Q: What does r²SCAN give for Na migration by the interstitial mechanism in zinc-blende InP (space group F-43m) (path: the lowest for long-range travel, charge +1) (remark: this method missed its lab check)?
A: The E_m(ΔV/V_0 = -1.5%, hydrostatic strain) is 0.921 eV, the E_m(ΔV/V_0 = +1.5%, hydrostatic strain) is 0.882 eV, the diffusion barrier with -2% equibiaxial strain applied in the (001) plane (most favourable orientation) is 0.919 eV, the diffusion barrier with +2% equibiaxial strain applied in the (001) plane (most favourable orientation) is 0.872 eV, the E_m under [110] uniaxial stress at -1% strain (most favourable orientation) is 0.884 eV and the E_m under [110] uniaxial stress at +1% strain (most favourable orientation) is 0.874 eV.

Task: estimate the rev-vdW-DF2 result for the adsorption system MoO(N(CH₃)₂) on molybdenum (321) (remark: this method missed its lab check).
Answer: ΔE_f (vs. Mo(s), CH₄(g), NH₃(g), H₂O(g), H₂(g)) -0.99 eV

Q: What does r²SCAN give for an isolated Al adatom on an (110)-oriented fcc Al surface (non-reconstructed surface) (remark: not checked against measurements; this ideal face wouldn't be stable in equilibrium)?
A: The attempt frequency ν_0 (Vineyard) across [1̄10] is 17 THz and the absolute value of the imaginary vibrational frequency at the transition state, across [1̄10] is 1.5 THz.

Q: What does r2SCAN ΔSCF on r2SCAN+rVV10 geometries give for an O atom (bonded to C and Si, and to Ti of the surface) of intact adsorbed SiMe3(OMe) on pristine TiN(100) (surface coverage 0.86 nm⁻²) (remark: not checked against measurements)?
A: The initial-state part of the O 1s shift (relative to O bonded to C and Si in gaseous SiMe3(OMe), after adding the adsorbate-free surface's work function) is 1.39 eV.

Task: estimate the r2SCAN+rVV10 result for a rearranged form of amorphous Al2O3 with OH, after adsorbing 7.2 HF per nm² (1.11 nm² cell) (remark: a rebuilt layer, which a real surface needn't reach; one patch of a glass that a learned potential made).
Answer: average Bader atomic charge before the modification, for lifted surface Al bonded to 2 of the added F 2.59 e, post-modification mean Bader charge, lifted surface Al bonded to 2 added F 2.60 e, average length on the unmodified surface of the back bonds to O that stay intact, for surface Al later lifted and bonded to 2 added F 1.934 Å and average length of the intact Al–O back bonds after surface modification (lifted surface Al bonded to 2 added F) 1.796 Å

Task: estimate the PBE0-D3(BJ)//ωB97X-D3(BJ) result for the gas-phase dissociative electron attachment e⁻ + tBuBr → tBu⁻ + Br (parent molecule: tert-butyl bromide) (remark: not checked against measurements).
Answer: thermochemical threshold at 0 K 3.09 eV

Q: What does r2SCAN on HSE06 geometries give for Mo on Si's site in diamond cubic Si (space group Fd-3m) (charge -1, spin 1/2, about D2d symmetry, nucleus: Si with 4 Si at 2.35 to 2.36 Å, 4.51 Å from the atom with the most spin, mean of 8 alike)?
A: The spin-up minus spin-down electron count in the atom's Voronoi cell is -0.001 electrons.

Task: estimate the RPBE ΔSCF on r2SCAN+rVV10 geometries result for a Ge atom (in GeH; bonded to H, and to 3 Ru of the surface) of reacted GeH4 (split into GeH (on Ru) and 3 × H (on Ru)) on bare Ru(0001) surface (surface coverage 0.99 nm⁻²) (remark: its lab check passed, but had no case like this; a 3p hole stands in for the 3d one; other products may be lower).
Answer: Ge 3d5/2 core-level binding energy relative to E_F (calibrated against one experimental peak) 28.79 eV

Q: What does r2SCAN+rVV10 give for a free-standing (100) film of 8 cation layers cut from tetragonal (P42/nmc) HfO2 (indexed on a 3.6 × 3.6 × 5.2 Å cell, with 3 NH3 taken up on each face per 37 Å² cell) (remark: not checked against measurements; some molecules are loosely bound and turn easily; sensitive to the arrangement of H; the k-mesh can miss a band edge)?
A: The bulk-referenced EA on the higher-vacuum-level side of the slab is 0.29 eV and the depth of the bulk conduction band minimum below vacuum on the lower-vacuum-level side is 0.23 eV.

Q: What does PBEsol ΔSCF on r2SCAN+rVV10 geometries give for a surface Ni atom (bonded to 5 Si, and to Ga of the adsorbate; 0.1 Å below the adsorbate-free surface's top heavy atom) beside reacted GaEt3 (split into C2H5Ga (on Ni) and 2 × C2H5 (on Si)) on bare Pnma-NiSi(010) (shortest cell edge along b) (surface coverage 0.89 nm⁻²) (remark: its lab check passed, but had no case like this; the thin slab distorts; the surface is metastable, as it has a lower form; its calibration, in a metal, may not carry over; other products may be lower)?
A: The Ni 2p3/2 core-level binding energy relative to E_F (calibrated against one experimental peak) is 853.21 eV.

Task: estimate the rev-vdW-DF2//r2SCAN+rVV10 result for the reaction MoCl5 → MoCl4* + Cl* at a full inhibitor layer of pentanenitrile (bound by BuCN → C5H8N* + ½ H2; 2.7 per nm²), less one molecule per cell, on pristine W(110) (supercell area of 1.48 nm²) (remark: not checked against measurements; from a constrained structure, not a true saddle).
Answer: apparent barrier (transition state vs. separated reactants) -4.56 eV and E_TS(inhibited) − E_TS(uninhibited), each at its best site 1.58 eV

Task: estimate the HSE06 on r2SCAN geometries result for a Zn atom (bonded to 4 O; 3.35 Å from the defect) at interstitial H (charge -1; as H on metal; nearest metals Zn at 1.7 Å, In at 2.0 Å, In at 2.6 Å, Zn at 3.0 Å and Ga at 3.1 Å) in amorphous mixed oxide of indium, gallium and zinc in the atomic proportions 5:1:6 (remark: such values missed their lab check; a learned potential made the glass; usually not the lowest form at this charge).
Answer: electric quadrupole interaction constant C_Q(⁶⁷Zn) 22.4 MHz

Q: What does r²SCAN give for interstitial H in amorphous In-Zn oxide (In:Zn = 5:1) (charge -1, as a hydroxyl whose O is bonded to In at 2.17 Å, In at 2.17 Å, In at 2.18 Å, with the next O 1.34 Å from H) (remark: a learned potential made the glass; this method's wavenumbers just missed their lab check)?
A: The harmonic vibrational frequency of the O-H stretch is 2147 cm⁻¹, the O-H bond length is 1.048 Å and the Bader charge on H is 0.65 e.

Q: What does HSE06 on r2SCAN geometries give for a Ga atom (bonded to 5 O at 1.87 to 2.10 Å) in InGaZnO₄ quenched into the amorphous state at 270 K ps⁻¹ (pristine, quenched model 7) (remark: such values missed their lab check; a learned potential made the glass)?
A: The NQCC C_Q for Ga-71 is -13.1 MHz.

Task: estimate the harmonic transition-state theory on optB88-vdW//rev-vdW-DF2 result for the conversion of cyclo[CH(SiI)CHCHCHCH]* to cyclo[CH(Si)CHCHCHCH]* + I* over Si-terminated t-MoSi₂(112) (t = tetragonal) (remark: the same calculation in rev-vdW-DF2 missed its lab check on barriers; close to its periodic image, so may depend on the cell's size; the saddle is mainly another motion than the bond's breaking).
Answer: log10 k_fwd (s⁻¹) at 200 °C 7.4, log10 k_fwd (s⁻¹) at 300 °C 8.5, log10 k_fwd (s⁻¹) at 400 °C 9.3 and log₁₀(k_−1/s⁻¹), reverse step, per site with θ = 1 for each reacting adsorbate, T = 300 °C 8.4

Task: estimate the rev-vdW-DF2 result for PF₃(ads) on CO-precovered Ir(111) with a CO areal density of 5.6 × 10^14 cm⁻² (A = 1.61 nm²) (remark: this method missed its lab check on clean surfaces).
Answer: adsorption energy E_ads (negative = bound) -1.83 eV

Task: estimate the ωB97M-V/SMD//B3LYP-D4 result for the aqueous cleavage of the Si-N bond of Si(NH2)3-N(SiH3)2 (a cluster model of silicon nitride) by HF (3 further explicit waters, etchant at 1 mol/L, associative path) (remark: this method missed its lab check).
Answer: G(INT3, adduct) − G(separated reactants) at 25 °C -50.8 kJ/mol, free energy of TS4 (2 hydrogen transfers) relative to the isolated reactants at 25 °C 19.5 kJ/mol, ΔG(INT4) vs. separated reactants (adduct, 25 °C) 8.3 kJ/mol and product-complex free energy at 25 °C, referenced to the free reactants -71.6 kJ/mol

Task: estimate the r²SCAN result for a Ga atom (bonded to 4 O; to 5 O without the defect; 3.68 Å from the defect) at interstitial H (charge -1; as a hydroxyl; nearest metals Ga at 2.0 Å, Ga at 2.5 Å, Ga at 2.5 Å, Ga at 3.1 Å and Ga at 3.7 Å) in amorphous form of Ga₂O₃ (remark: not checked against measurements; a learned potential made the glass; metals trap two of the electrons, and in HSE06 such forms are almost never as stable as charge +1; without the cell's charged background, about 0.2 eV higher per unit of positive charge; with the core hole its sign may differ).
Answer: initial-state chemical shift of the Ga 1s binding energy from its mean in the defect-free film -0.53 eV and initial-state Ga 1s core-level binding energy shift relative to the same atom in the defect-free structure -0.07 eV

Q: What does r2SCAN+rVV10//rev-vdW-DF2 give for IrF₅* + AlH₃F* → IrHF₅* + AlH₂F* on IrAl(110) (Al/Ir termination) (remark: this method puts whole depositions too far uphill; a bond is so stretched that an adsorbate may be little more than its pieces)?
A: The surface reaction energy ΔE, each adsorbate in its own cell is 0.45 eV.

Task: estimate the r²SCAN result for hydrogen interstitial near the heterointerface of an amorphous HfO₂ film on amorphous SiO₂ (depth of 2.1 Å in amorphous SiO₂ from interface 1, 1 O neighbor(s) in charge state +1, 1 Hf and 1 Si neighbor(s) in charge state -1) (remark: one site in one model; not converged with the cell's size; its depth differs with its charge; the same calculation in HSE06 missed its lab check).
Answer: E(+1/-1) − E_V, with E_V of amorphous HfO₂ 2.93 eV

Q: What does ωB97M-V/C-PCM//B3LYP-D4 give for the aqueous cleavage of the Sn-O bond of Sn(OH)3-OIn(OH)2(H2O) (a cluster model of an oxide of In, Ga, Zn or Sn, such as IGZO or ITO) by water (extra explicit H2O: 3, medium: pure water, reaction: hydrolysis) (remark: this method missed its lab check; includes the metal's uptake of water; the metal may hold too few waters; forms with a further bridge, which can be much lower, were left out)?
A: The Gibbs free energy of association of the separated reactants into the reactant complex at 25 °C is -106.2 kJ/mol, the ΔG‡ (Sn–O cleavage, 25 °C, vs. separated reactants) is -48.9 kJ/mol and the product-complex free energy at 25 °C, referenced to the free reactants is -50.8 kJ/mol.

Q: What does LAK on r2SCAN geometries give for an O atom (bonded to 1 In and 3 Zn; 3.80 Å from the defect) at an O vacancy holding two H (charge +2; as one H on metal and a hydroxyl; the missing O was bonded to 4 Zn; nearest metals Zn at 2.0 Å, Zn at 2.3 Å, Zn at 2.3 Å, Zn at 2.3 Å and Zn at 3.5 Å) in amorphous mixed oxide of indium, gallium and zinc in the atomic proportions 1:1:4 (remark: such values missed their lab check; a learned potential made the glass)?
A: The C_Q(¹⁷O) is -2.33 MHz.

Task: estimate the r2SCAN ΔSCF on HSE06 geometries result for an O atom (bonded to 2 Si at 1.61 to 1.66 Å with an angle of 133°; 5.2 Å from the defect's centre; 1.6 Å into the amorphous SiO2 from the interface) at a regular Si-Si bond with added F (charge -1; 0.4 Å into the Si from the interface) in a stack of structural model 3 of SiO₂ on (001)-oriented Si (remark: atoms' shifts narrowly missed their lab check; one small model of the interface; the passivant doesn't stay bonded at the defect; the named bond stays whole, and another breaks).
Answer: E_B − ⟨E_B⟩ for O 1s (average taken inside the amorphous SiO₂ without the defect) -1.40 eV

Q: What does r2SCAN ΔSCF on r2SCAN+rVV10 geometries give for a C atom (in C2F3O2; bonded to 2 O and C) of the adsorbed product of the step OH* + CF3COOH → O2CCF3* + H2O on hydroxylated m-ZrO₂(1̄11) slab with 4.5 bridge-bonded OH per nm² of surface (surface coverage 0.75 nm⁻²) (remark: not checked against measurements; the product may have lower forms; less sure, as electrons probably drifted into a level that the hole pulls down)?
A: The C 1s binding energy shift relative to C bonded to 2 O and C in gas-phase CF₃COOH is -2.62 eV and the C 1s final-state shift vs. C with 2 O and one C as nearest neighbors in CF₃COOH vapor is -2.04 eV.

Q: What does transition-state theory on optB88-vdW//r2SCAN+rVV10 give for the reaction N-H* + Hf(MeCp)2Me(OMe) → N-Hf(MeCp)2Me* + MeOH (Hf(MeCp)2Me(OMe) = methoxo(methyl)bis(methylcyclopentadienyl)hafnium) at a full inhibitor layer of butanal (bound by butanal → C4H8O*; 0.9 per nm²) on amorphous Si₃N₄ film surface with NH₂ and NH site densities of 4.3 and 4.3 nm⁻², respectively (1.16 nm² slab cell, gas phase at 10 Pa) (remark: not checked against measurements; its edge-sharing tetrahedra may be unusually reactive; one patch of a glass that a learned potential made; the slab has a lower form; with estimated vibrations)?
A: The log10 of net reaction events per site per second at 150 °C, disregarding competing reactions is -3.9, the log10 of net reaction events per site per second at 250 °C, disregarding competing reactions is -3.3 and the log10 of net reaction events per site per second at 350 °C, disregarding competing reactions is -3.5.

Q: What does HSE06 give for substitutional Re on the C site (Re_C) in β-SiC?
A: The ZPL (e⁻ capture at q = +2) is 1.50 eV, the d_FC (electron capture, initial charge state +2) is 0.30 eV, the ⟨ħω⟩ (e⁻ capture, initial q = +2) is 74 meV, the lower limit of the Huang-Rhys parameter for electron capture at q = +2 is 4.1, the classical NMP barrier (e⁻ capture, initial charge state +2) is 1.19 eV and the PL peak position for radiative electron capture by the +2 charge state is 1.20 eV.

Q: What does PBE0-D3(BJ) give for the gas-phase reaction Cu(acac)2 → Cu(acac)(CH3) + CH3C(O)CHCO (acac: acetylacetonate) (remark: a bond opens before this saddle, over an unknown barrier)?
A: The modulus of the imaginary harmonic frequency of the transition structure is 75 cm⁻¹, the d_TS(C–C) of the breaking bond is 2.673 Å, the length of the breaking Cu-O bond in the transition state is 2.00 Å and the d(Cu–C) at the transition state for the incipient bond is 1.971 Å.

Task: estimate the r2SCAN-D4/SMD//B3LYP-D4 result for the aqueous cleavage of the Si-O bond of Si(OH)3-OAl(OH)3⁻ (a cluster model of a silicate of Al) by HF (explicit solvation by 3 further H2O, 1 mol dm⁻³ etchant, by an associative mechanism) (remark: this method missed its lab check; includes the metal's uptake of water; the metal may hold too few waters; forms with a further bridge, which can be much lower, were left out).
Answer: Gibbs free energy of association of the separated reactants into the reactant complex at 25 °C -14.0 kJ/mol, ΔG_TS1 relative to the sum of the isolated reactants (Si–F bond making, T = 25 °C) 35.5 kJ/mol, Gibbs free energy of the first intermediate (adduct) relative to the separated reactants at 25 °C 29.9 kJ/mol, ΔG(TS2, 2 H transfers) vs. separated reactants at 25 °C 41.1 kJ/mol, G(INT2, adduct) − G(separated reactants) at 25 °C 12.7 kJ/mol and Gibbs energy ΔG of the Si–O bond-breaking transition state TS3 at 25 °C referenced to infinitely separated reactants 18.0 kJ/mol

Task: estimate the RPBE//r2SCAN+rVV10 result for the reaction SiHCl3(g) → SiHCl2* + Cl* (dissociative adsorption) at two bonded surface atoms (bare Ge and bare Ge) on otherwise H-terminated Si(110) (surface supercell of 1.25 nm²) (remark: not checked against measurements).
Answer: adsorption energy before reaction, E(adsorbed) − E(separated) 0.23 eV and reaction energy relative to the separated reactants -0.45 eV

Q: What does r2SCAN with semicore states give for a Ga atom (bonded to 4 O at 1.82 to 1.91 Å) in amorphous mixed oxide of indium, gallium and zinc in the atomic proportions 1:3:6 (pristine, quenched model 1) (remark: such values missed their lab check; a learned potential made the glass)?
A: The NQCC C_Q for Ga-71 is 12.6 MHz.

Task: estimate the ωB97M-V//ωB97X-D3(BJ) result for gaseous (CH3)2CHNC(CH3)NC(CH3)2 (remark: not checked against measurements; the ion is at best metastable).
Answer: electron affinity E(optimized neutral) − E(optimized anion) -0.33 eV

Q: What does optB88-vdW//rev-vdW-DF2 give for splitting of Al(CH₃)₂Cl₂* into Al(CH₃)Cl₂* + CH₃* on the mixed aluminum/scandium-terminated Al₃Sc(111) surface (remark: this method puts whole depositions too far uphill)?
A: The surface reaction energy ΔE, each adsorbate in its own cell is -0.19 eV.